monoclinic HfMo$_2$IrO$_8$ in C2/m
functional: RPBE
remark: doubtful: it includes the strain energy of another functional's geometry
energy of formation: -1.8 eV/atom

NaLiNb2O6 in R3
functional: DFT-PBE
remark: doubtful: it includes the strain energy of another functional's geometry
energy of formation: -2.4 eV/atom